Calculated properties

1. CaAuZn3, (100) film, about 8 Å thick, with Cu for the outermost Au: HSE06 N(E) within ~0.2 eV of EF 0.393 states/eV per atom
2. ordered Zr₀.₅Ti₁.₅CoNiGe₂ in Pm, #6: r2SCAN N(E) within ~0.4 eV of EF 0.688 states/eV per atom, energy of mixing ΔE_mix (reference states: Zr₂CoNiGe₂ and Ti₂CoNiGe₂, both in space group Pmc21) 12.30 meV/atom
3. YScInN3 in P4/nmm: PET-OMAD-S+D3(BJ) (machine-learned potential) V/N 12.4 Å3/atom
4. CaLaPdAu in F4̄3m, #216, (110) facet, 7.6 Å thick film: HSEsol+SOC N(E) within ~0.2 eV of EF 0.600 states/eV per atom
5. La3AgSnS7 in P63, P substituting for S (site 2 of 3), 1 in 14: r2SCAN total magnetic moment per cell 1 μ_B, max. atomic spin moment ms 0.445 μ_B
6. CsYIn₂Cl₆ in R3, #146, point defect Hg_In (site 2 of 2), 1 in every 6 substituted: PBEsol lattice parameter a 7.688 Å, c 19.89 Å, avg. dopant–NN distance (6 neighbors) 3.050 Å, relative change in mean atomic volume -1.394 %
7. VW₂Fe₄Ga in Pmmm, #47: r2SCAN (remark: doubtful) compression modulus 138 GPa
8. EuCuOSe in P4/nmm, #129: BEEF-vdW N(E) within ~0.2 eV of EF 1.381 states/eV per atom, spin polarization P close to the Fermi level 82.85 %, max. atomic spin moment ms 6.218 μ_B
9. Ti₄IrAu in P4/mmm, #123: PBEsol formation enthalpy -0.54 eV atom⁻¹
10. La₂Cu₆P₃ in P31m, #157, neutral point defect P_Cu (7-fold site), supercell of 33 atoms: r2SCAN average outward displacement of the defect's nearest neighbors 0.085 Å, largest displacement of a host atom 0.289 Å
11. HfTiPtS₆ in P3m1, #156, neutral point defect Ptᵢ, supercell of 36 atoms: r2SCAN calculated largest spacing between adjacent energy levels near the Fermi level 0.202 eV, calculated energy of the lowest unoccupied state relative to the highest occupied state 0.202 eV
12. Mn₄Rh₄Co₃IrSi₄ in P4̄3m, #215: PET-OMat-S (machine-learned potential) shear modulus (VRH average) 74.62 GPa, Hill-averaged Young's modulus 199.7 GPa, Γ-point frequency of the computational cell's topmost phonon branch 364.0 cm^-1, energy of mixing ΔE_mix (reference states: MnRhCoSi and MnRhIrSi, both in space group F4̄3m) -4.135 meV/atom, νH 0.338, longitudinal wave velocity of the polycrystalline aggregate 5.783 km/s